First-principles data

C-doped GaP (F-43m, 6.25% of Ga sites substituted, 1.5×10²¹ cm⁻³), periodic array of neutral dopants, at the undoped r2SCAN lattice, no spin-orbit coupling / TASK on r2SCAN geometries (remark: not checked against measurements) / calculated mean energy of the majority-spin in-gap impurity band above the valence band maximum: 1.64 eV / calculated lower edge of the majority-spin in-gap impurity band relative to the VBM: 1.14 eV / calculated energy from the top of the valence band to the top of the majority-spin impurity band within the bandgap: 1.78 eV / fractional occupation of the majority-spin impurity band in the band gap: 84 % / C contribution to the majority-spin impurity band in the band gap: 21 % / fraction of the majority-spin in-gap impurity band localized on the nearest neighbors of C: 38 %
low-cristobalite SiO2(101) (single-silanol coverage: 4.9 nm⁻²), band of the symmetric La-O stretch of OH bonded to La (one mode per cell) at the reacting site before the step La-O-H* + Hf(NMe2)4 → La-O-Hf(NMe2)3* + HNMe2 (earlier: LaCp3 binds at O-H and loses Cp as CpH, then H2O replaces the grafted group's Cp with OH, releasing CpH (twice)), 1.6 nm² cell / r2SCAN+rVV10 (remark: other bonds also changed, which the equation doesn't show) / average length of the stretching bonds: 2.222 Å / Cartesian force constant of the bonded pair projected onto the bond axis: 10.0 eV/Å²
α-Al2O3 [R-3c, #167], Tc dopant on an Al site, net spin 2 μB at charge +2 and 3 μB at charge +1 / hybrid DFT (HSE06) / (2+/+) CTL above the VBM: 1.05 eV / (2+/+) CTL below the CBM: 7.07 eV
amorphous In-Ga-Zn oxide (In:Ga:Zn = 1:3:6), O atom (bonded to 2 Ga and 1 Zn; 3.55 Å from the defect) at an O vacancy holding one H (charge -1; as H on metal; the missing O was bonded to 1 In, 1 Ga and 2 Zn; nearest metals Zn at 1.5 Å, Ga at 1.7 Å, Zn at 2.0 Å, In at 2.6 Å and Ga at 3.5 Å) / LAK on r2SCAN geometries (remark: such values missed their lab check; a learned potential made the glass; metals trap two of the electrons, and in HSE06 such forms are almost never as stable as charge +1) / electric quadrupole coupling constant C_Q of the O-17 nucleus: 4.54 MHz
organosilicate glass (SiCOH) with CH2 as a quarter of its bridges (modelled as Si32C16O48H32), reaction Si-C + CH3OH → Si-OCH3 + H-C of one molecule with one Si-C bond, at one 1.84 Å bond picked for a low product, with the attacked Si bonded to 3 O and 1 C, and the leaving C to 2 H and 2 Si at angles of 106°, 111° and 117° to the bond / r2SCAN+rVV10 (remark: this method missed its lab check on reaction energies; the glass is a bond-switching model) / energy of the product minus that of the free molecule plus the empty glass: -1.32 eV
2H-AlN, Zn-vacancy pair (Zn_Al–V_Al), net spin 2 μB at charge 0 and 3 μB at charge -1 / hybrid DFT (HSE06) (remark: the spin is unsure; may be a broken-symmetry spin state) / (0/−) CTL above the VBM: 1.55 eV / (0/−) CTL below the CBM: 4.05 eV
amorphous ternary oxide containing indium and zinc in a mole ratio of 1 to 3, In atom (bonded to 5 O and 1 H; to 5 O without the defect; 2.22 Å from the defect) at interstitial H (charge -1; as H on metal; nearest metals Zn at 1.6 Å, Zn at 1.9 Å, In at 2.2 Å, Zn at 3.0 Å and Zn at 3.1 Å) / LAK on r2SCAN geometries (remark: such values missed their lab check, which had only other elements; a learned potential made the glass; usually not the lowest form at this charge) / C_Q(¹¹⁵In): 253 MHz
gaseous NbF5(NHMe2), name: (dimethylamine)pentafluoroniobium / ωB97M-V//ωB97X-D3(BJ) (remark: not checked against measurements) / IE_v: 11.61 eV / adiabatic ionisation potential (AIP) for forming the cation as weakly bound fragments: 9.11 eV / vertical electron affinity EA_v: 0.63 eV / adiabatic electron affinity E_ea: 1.44 eV / E(neutral) − E(anion) at the anion's equilibrium geometry: 2.10 eV
amorphous Al2O3 film on amorphous SiO2, O vacancy (charge 0; 3.1 Å into the amorphous SiO2 from the interface; nearest its centre are Si at 1.3 Å, Si at 1.4 Å and O at 2.3 Å) in a stack / PBEsol on HSE06 geometries (remark: atoms' shifts narrowly missed their lab check; one small model of the interface) / defect-induced initial-state O 1s core-level shift for one atom 2.7 Å from the defect center: -0.08 eV / defect-induced initial-state Si 2p core-level shift for one atom 3.2 Å from the defect center: 0.01 eV / defect-induced initial-state O 1s core-level shift for one atom 3.4 Å from the defect center: -0.04 eV / defect-induced initial-state O 1s core-level shift for one atom 3.5 Å from the defect center: 0.07 eV / defect-induced initial-state O 1s core-level shift for one atom 3.6 Å from the defect center: -0.07 eV / defect-induced initial-state Al 2p binding-energy shift averaged over 2 atoms 3.8 Å from the defect center: 0.01 eV
Zr(NEtMe)4 adsorbed on bare TiN(111), ending in Ti, coverage 0.68 per nm², intact / rev-vdW-DF2 (remark: the same calculation in r2SCAN+rVV10 missed its lab check; may include a change of the slab's magnetic state; at best metastable, as a reacted form is lower in r2SCAN+rVV10) / adsorption energy (negative if bound): -3.41 eV
dissociation of TaCl5* into TaCl4* and Cl* on the Si-terminated TaSi2(10-12) surface precovered with 11.8 Si atoms/nm², 1.53 nm² cell / harmonic transition-state theory on optB88-vdW//rev-vdW-DF2 (remark: the same calculation in rev-vdW-DF2 missed its lab check on clean surfaces' barriers; a ligand has nearly left the adsorbed molecule; may be too fast, as any rise to the separated fragments isn't counted) / log10(k_1/s⁻¹), forward step, T = 200 °C: 12.1 / log10(k_1/s⁻¹), forward step, T = 300 °C: 12.2 / log10(k_1/s⁻¹), forward step, T = 400 °C: 12.2
wurtzite GaN, B-Li pair (B_Ga–Li_Ga), charge -1, spin 1/2, about C1 symmetry, nucleus: Ga with 4 N at 1.92 to 2.02 Å, 2.02 Å from the atom with the most spin / hybrid DFT (HSE06) (remark: the isotropic part lacks core polarization) / isotropic hyperfine parameter a(⁶⁹Ga): -87.8 MHz / Ga-69 dipolar hyperfine constant A_dip (A∥ = A_iso + 2A_dip): -2.61 MHz
cubic diamond (C), Sc substitutional, net spin 0 μB at charge +1 and 1 μB at charge 0 / DD-r2SCAN (remark: the spin is unsure; may be a broken-symmetry spin state) / offset ΔQ of the potential energy curve minima for charge states +1 and 0: 0.42 amu^½ Å / peak atomic displacement for the +1/0 charge-state pair: 0.04 Å
bare Pd(111), O atom (bonded to C; O-C 1.17 Å; one of 2 alike) of intact adsorbed Mo(CO)6, coverage 0.95 per nm² / PBEsol ΔSCF on r2SCAN+rVV10 geometries (remark: not checked against measurements; at best metastable, as a reacted form is lower) / core-level shift (CLS) of O 1s, after addition of the surface's pre-adsorption work function, with respect to O bound to C in the free hexacarbonylmolybdenum(0) molecule: -3.04 eV
diamond cubic Si [Fd-3m, #227], C-N pair (C_Si–N_i), net spin 1 μB at charge 0 and 0 μB at charge -1 / DD-r2SCAN (remark: such values missed their lab check) / FWHM at 0 K of the luminescence from hole capture by a centre of charge -1: 0.17 eV
gaseous SiF2(OEt), name: ethoxodifluorosilicon / G0W0@ωB97X-D3(BJ)//ωB97X-D3(BJ) (remark: not checked against measurements) / binding energy of occupied level 13 counted down from the HOMO, degenerate levels counted once: 17.1 eV / binding energy of occupied level 14 counted down from the HOMO, degenerate levels counted once: 17.6 eV / binding energy of occupied level 15 counted down from the HOMO, degenerate levels counted once: 17.7 eV / binding energy of occupied level 16 counted down from the HOMO, degenerate levels counted once: 17.8 eV / binding energy of occupied level 17 counted down from the HOMO, degenerate levels counted once: 19.4 eV / binding energy of occupied level 18 counted down from the HOMO, degenerate levels counted once: 21.3 eV